| Crystal | System | Functional | Remark | ¹⁷O quadrupole coupling constant (C_Q) [MHz] |
|---|---|---|---|---|
| amorphous In-Ga-Zn oxide (In:Ga:Zn = 4:2:3) | O atom (bonded to 2 In and 1 Ga; 2.82 Å from the defect) at an O vacancy holding one H (charge +1; as H on metal; the missing O was bonded to 3 In; nearest metals In at 2.0 Å, In at 2.5 Å, Zn at 2.8 Å, In at 2.9 Å and In at 3.3 Å) | HSE06 on r2SCAN geometries | such values missed their lab check; a learned potential made the glass | 5.03 |